DFT results

[optB86b-vdW] ordered Cd₀.₂₅Zn₀.₇₅S₀.₅Te₀.₅ (R3m, #160) (remark: doubtful: it includes the strain energy of another functional's geometry): formation enthalpy = -0.54 eV/atom
[DFT (LDA)] CoCuAl2 (Cmme): formation enthalpy = -0.46 eV/atom